DFT (PBEsol) gives the band of the Si-O stretch of OH bonded to Si (mixed with the motion of the slab's own bonds; bend of OH bonded to Si; the higher in wavenumber of 2 such; 5 modes per cell) at the reacting site after the step O-H* + HfCp2Cl2 → O-Hf(C5H5)2Cl* + HCl on (101) surface of α-cristobalite SiO₂ with 4.9 Q³ silanols/nm² (in-plane cell area of 1.6 nm²) (remark: the product may have lower forms) an avg. bond length (stretching bonds) of 1.630 Å.